DFT results

We ran hybrid DFT (HSE06) on Te_Bi× (site 1 of 3) in triclinic Ge₂Bi₃SbTe₈ (P1, #1) (28-atom cell, from the pure elements) (remark: doubtful: it includes the strain energy of another functional's geometry) and found that its formation energy is 1.46 eV.
When the (110) surface of monoclinic Mg₂Si₃O₈ (C2/m, #12) (9.4 Å film) is calculated with hybrid DFT (HSE06), the calculated minimum direct band gap is 6.197 eV.
We ran DFT (r2SCAN) on the (100) surface of tetragonal Ag₂CuPS₄ (I-4, #82) (11.1 Å film) and found that its surface formation energy is 0.41 J m-2.
We ran SCAN on triclinic Y₃PO₃ (P-1, #2) and found that its calculated widest gap in the density of states around E_F is 1.688 eV and its calculated electronic gap between occupied and empty levels is 1.688 eV.
We ran r²SCAN+D3(BJ)-ATM on Mo substituting for Nb in Mg3Nb6O11 (P-3m1) (1 in 12) and found that its calculated electronic gap between occupied and empty levels is 0.185 eV.
We ran r²SCAN+rVV10 on Mo substituting for Ge in Fe13Ge3 (Pm-3m) (1 in 6) (remark: doubtful: it includes the strain energy of another functional's geometry) and found that its ΔE_sub is 0.68 eV.
When SrV3O8 (C2/m) is calculated with DFT (r2SCAN), the cell volume per atom is 14.1 Å³ per atom.
We ran DFT (PBEsol) on Re_Mn in tetragonal K₂MnCl₄Br₂ (I4/mmm, #139) (1 in 4) and found that its ΔE_sub is 1.40 eV.
When the (11-20) surface of rhombohedral InAu₂Sb (R-3m, #166) (4.2 Å film) is calculated with DFT (r2SCAN) (remark: doubtful), the density of states N(E) averaged over approximately E_F ± 0.2 eV is 0.256 states/eV per atom.
When tetragonal CsRbNbCl₄Br₂ (I-4m2, #119) is calculated with PBEsol+DMFT, the calculated energy gap is 0.00 eV.
When GaS (C2/m) is calculated with rev-vdW-DF2, the electron effective mass is 0.27 m_e.
When Ge_Nb in 2H-NbS₂ (1 in 8) is calculated with r²SCAN+D3(BJ), the ΔE_sub is 4.66 eV.